At the HSE06 ΔSCF on r2SCAN geometries level, a Li–In defect pair (Li_i–In_Si) in silicon-I (charge 0, atom: Li with 9 Si at 2.49 to 2.77 Å and 1 In at 2.50 Å, part of the defect) (remark: such values missed their lab check, which had only other elements; one k-point can split like atoms by about 0.3 eV) shows a ΔE_B(Li 1s) relative to Li_i (q = +1) of -0.49 eV.